Simulation summary

Crystal & Symmetry & Functional & Remark & Enthalpy of formation [eV atom⁻¹] \\
\hline
CN$_3$Ta$_3$W & Pm, monoclinic & HSE06 & doubtful: it includes the strain energy of another functional's geometry & -0.97 \\